## BaMn₂Al₉ in P6/mmm, #191
r2SCAN results
mass density: 3.62 g/cc
energy above the convex hull of competing phases: 36 meV atom⁻¹
atomisation energy per atom: 3.62 eV per atom
electronic DOS g(E_F): 0.26 per eV per atom

## Pt3Bi2Se2 in I213
r2SCAN results
mass density: 12.09 g/cc
energy above the convex hull of competing phases: 22 meV atom⁻¹
atomisation energy per atom: 4.15 eV per atom
electronic DOS g(E_F): 0.22 per eV per atom

## Nb₂Mo₃O₁₄ in Cm, #8
r2SCAN+rVV10 results
mass density: 4.61 g/cc
energy above the convex hull of competing phases: 29 meV atom⁻¹
atomisation energy per atom: 6.13 eV per atom

## HfNi2Si2 in I4/mmm
r2SCAN results
mass density: 8.77 g/cc
energy above the convex hull of competing phases: -7 meV atom⁻¹
atomisation energy per atom: 5.78 eV per atom
electronic DOS g(E_F): 0.47 per eV per atom

## NaGaO₂ (sodium gallate) in R3̄m, #166
r2SCAN results
mass density: 5.08 g/cc
energy above the convex hull of competing phases: 16 meV atom⁻¹
atomisation energy per atom: 4.44 eV per atom
expt.: NaGaO2 (β-NaFeO2 type, Pna21): density 3.91 g/cm³

## rock-salt LaN in Fm-3m
PBE results
mass density: 6.78 g/cc
energy above the convex hull of competing phases: 12 meV atom⁻¹
atomisation energy per atom: 6.03 eV per atom
electronic DOS g(E_F): 0.04 per eV per atom
expt.: density 6.73 g/cm³ (cubic, 298 K), cohesive energy 1205 kJ/mol, or 6.244 eV per atom (heats of formation)

## geikielite (magnesium titanate) in R3̄, #148
r2SCAN+rVV10 results
mass density: 3.93 g/cc
energy above the convex hull of competing phases: -29 meV atom⁻¹
atomisation energy per atom: 6.35 eV per atom
expt.: density 3.896 g/cm³ (geikielite, ilmenite type, 299 K, X-ray diffraction)

## Cr₃GaB₄ in Pmmm, #47
r2SCAN results
mass density: 6.33 g/cc
energy above the convex hull of competing phases: 62 meV atom⁻¹
atomisation energy per atom: 5.04 eV per atom
electronic DOS g(E_F): 0.20 per eV per atom

## YNiBeC in P4/nmm
r2SCAN results
mass density: 5.33 g/cc
energy above the convex hull of competing phases: 212 meV atom⁻¹
atomisation energy per atom: 5.29 eV per atom
electronic DOS g(E_F): 0.46 per eV per atom

## Ca₃AlP₃ in Cmce, #64
r2SCAN results
mass density: 2.44 g/cc
atomisation energy per atom: 4.11 eV per atom

## RhSn₄ in Ccce, #68
r2SCAN results
mass density: 8.26 g/cc
energy above the convex hull of competing phases: 41 meV atom⁻¹
atomisation energy per atom: 3.90 eV per atom
electronic DOS g(E_F): 0.40 per eV per atom

## RhIrGa₂ in P4/mmm, #123
LDA results
mass density: 13.57 g/cc
electronic DOS g(E_F): 0.44 per eV per atom

## TlAlS₂ in I4/mcm, #140
r2SCAN results
mass density: 5.14 g/cc
energy above the convex hull of competing phases: 39 meV atom⁻¹
atomisation energy per atom: 3.91 eV per atom

## MgNiSn in Pnma, #62
r2SCAN results
mass density: 6.35 g/cc
atomisation energy per atom: 3.43 eV per atom
electronic DOS g(E_F): 0.323 per eV per atom

## SrCuPS₄ in Cc, #9
r2SCAN results
mass density: 3.30 g/cc
atomisation energy per atom: 3.98 eV per atom

## Zr₂Sb₂S₇ in C2/m, #12
r2SCAN+rVV10 results
mass density: 3.95 g/cc
atomisation energy per atom: 4.63 eV per atom